Calculated properties

According to HSE06-D3(BJ)//r²SCAN+rVV10 with a ωB97M-V cluster correction, the reaction O-Ti(OEt)3* + H → O-Ti(OEt)2* + EtOH (ligand's removal by a hydrogen atom; following O-H* + Ti(OEt)4 → O-Ti(OEt)3* + EtOH; the grafted Ti is bonded to one O of the surface) on low-cristobalite SiO2(101) carrying 4.9 single (Q³) SiOH groups per 100 Å² (1.63 nm² supercell) (remark: not checked against measurements) has a ΔE‡ relative to the adsorbed reactants of 0.23 eV, a TS energy relative to isolated reactants of 0.30 eV, an E(TS) − E(adsorbed products) of 1.76 eV and an overall kinetic barrier (largest E_later − E_earlier over all pairs of states, counting desorption) of 0.71 eV.